Computed values

Within LAK on r2SCAN geometries, an In atom (neighbours O at 2.04, 2.12, 2.22, 2.28 and 2.48 Å; nearest metal Ga at 2.99 Å; 2.04 Å from the defect) with the most spin in its sphere at an O vacancy (charge +1; the missing O was bonded to 2 In and 2 Zn; nearest metals Zn at 1.8 Å, In at 2.0 Å, Zn at 2.1 Å, In at 2.4 Å and Ga at 3.4 Å) in amorphous InGaZnO4 (cooled at 270 K/ps) (remark: a learned potential made the glass; it may ionize in a larger cell; this form is never the stable one in HSE06) is found to have a net s spin on the atom (in its PAW sphere) of 0.079 electrons, a net p spin on the atom (in its PAW sphere) of 0.050 electrons and a net d spin on the atom (in its PAW sphere) of 0.004 electrons.